Simulation summary

compound; system; method; remark; result
bare amorphous HfO2 surface; "bis(ethylcyclopentadienyl)ruthenium adsorbed on a full inhibitor layer of aniline (bound by aniline → C6H6N* + H*; 1.7 per nm²), surface cell area 1.19 nm², p = 10 Pa"; transition-state theory on optB88-vdW//r2SCAN+rVV10; "not checked against measurements; crowded by its periodic images; one patch of a glass that a learned potential made; with estimated vibrations"; log₁₀ of the equilibrium fractional surface coverage of the undissociated molecule at 250 °C, reactions excluded -3.6
clean (100) surface of TiN; "reaction Ru(EtCp)(NC4H4) → Ru(EtCp)* + NC4H4* (Ru(EtCp)(NC4H4) = (ethylcyclopentadienyl)(pyrrolyl)ruthenium) at a full inhibitor layer of butanethiol (bound by BuSH → C4H9S* + ½ H2; 5.6 per nm²), less one molecule per cell,, surface cell area 1.78 nm², p = 10 Pa"; transition-state theory on optB88-vdW//r2SCAN+rVV10; "not checked against measurements; from a constrained structure, not a true saddle; the reference layer relaxed to a lower form; with estimated vibrations"; lg(k/s⁻¹) for the reaction starting from the adsorbed state, 250 °C -30.1
amorphous SiO2 with 4.1 OH per nm²; "bis(cyclopentadienyl)nickel adsorbed on a full inhibitor layer of (dimethylamino)trimethylsilane (bound by SiMe3(NMe2) + H* → SiC3H9* + C2H7N; 2.8 per nm²), 1.45 nm² cell"; HSE06-D3(BJ)//r2SCAN+rVV10; "not checked against measurements; one patch of a glass that a learned potential made; the slab has a lower form"; molecular adsorption energy (negative if bound) -0.58 eV